Calculated properties

TiNbAl6 in P4/mmm by MACE-MPA-0 (machine-learned potential) -> mixing energy relative to TiAl3 and NbAl3 in the Pm-3m structure -9.672 meV per atom
TiNb3Al12 in Im-3m by DFT-LDA (remark: doubtful: it includes the strain energy of another functional's geometry) -> mixing energy relative to TiAl3 and NbAl3 in the Pm-3m structure -0.148 meV per atom
Ti3NbAl12 in Im-3m by HSE (remark: doubtful: it includes the strain energy of another functional's geometry) -> mixing energy relative to TiAl3 and NbAl3 in the Pm-3m structure 1.078 meV per atom